Calculated properties

Ba2 Ge1 Pd1 (R3m, #160) by PET-MAD-S 1.6 (machine-learned potential) → bulk modulus 16 GPa
Al1 Ca3 Mg2 (P2/m, #10), neutral Mg-on-Al antisite (Mg$_\text{Al}$), 48-atom cell by r2SCAN+D3(BJ)-ATM → density of states within about 0.4 eV of the Fermi level 0.656 states/eV per atom
UO2 (Fm-3m) by HSE06 (remark: doubtful) → density of states within about 0.4 eV of the Fermi level 0.649 states/eV per atom, spin polarisation near the Fermi level 100 %
tin dioxide (Pnma, #62) by MS0 → calculated band gap 1.58 eV [expt.: SnO2 (P42/mnm): band gap = 3.6 eV (bulk)]